Computed values

delafossite CuFeO2 | PBEsol+SOC | density of states within about 0.4 eV of the Fermi energy 0.820 states/eV per atom | largest local spin magnetic moment μ_spin 3.643 Bohr magnetons | largest magnitude of the atomic orbital moment μL 0.036 Bohr magnetons; vs expt.: ordered moment = 4.4 μB (delafosite, for Fe)
Sc3MoN4 (space group P2/c, No. 13) | LDA | density of states within about 0.4 eV of the Fermi energy 0.203 states/eV per atom
EuGaGe (space group P6_3/mmc, No. 194) | PBEsol | density of states within about 0.4 eV of the Fermi energy 2.074 states/eV per atom | degree of spin polarisation around EF 86.65 % | largest local spin magnetic moment μ_spin 6.773 Bohr magnetons
VTeSe4 (space group C2/m, No. 12) | rVV10 | lowest q = 0 optical phonon frequency ν_opt (minus sign if imaginary) 67.80 cm-1
LaAgZn2 (space group Pnma, No. 62) | r2SCAN | density of states within about 0.4 eV of the Fermi energy 0.667 states/eV per atom
double perovskite La2CoPtO6 | PET-OMat-S (machine-learned potential) | Hill-averaged shear modulus GH 47.83 GPa | Hill-averaged Young's modulus 129.8 GPa | Poisson's ratio (Hill) 0.357 | longitudinal acoustic velocity (polycrystalline average) 5.158 km/s | transverse elastic wave velocity in the polycrystal 2.432 km/s | elastic Debye temperature θD 347.5 K
Ti5Se4 (space group I4/m), (001) surface, 5.1 Å film | r2SCAN | average distance from each atom to its closest neighbor 2.510 Å | film thickness (nucleus to nucleus) 3.798 Å | min. internuclear distance 2.499 Å
Ta3NbC (space group P-1, No. 2), neutral V_Ta center (site 2 of 3), 30-atom supercell | r2SCAN | density of states within about 0.4 eV of the Fermi energy 0.693 states/eV per atom
V3Mo3Sb2 (space group R32, No. 155), (10-10) face, 6.1-Å-thick slab | r2SCAN+SOC (remark: doubtful: it includes the strain energy of another functional's geometry) | specific surface energy 2.15 J/m²
CdZn3Se2Te2 (space group P3m1, No. 156), (11-20) face, 6.3-Å-thick slab | LDA (remark: doubtful: it includes the strain energy of another functional's geometry) | specific surface energy 0.33 J/m²
VMnAl2, (110) thin film, t ≈ 12 Å, outermost Al atoms replaced with In | PBEsol (remark: doubtful) | electron work function 4.35 eV
GaAl4PSb4 (space group Imm2), (100) surface, 8.5 Å film | LDA | calculated min. direct gap 0.880 eV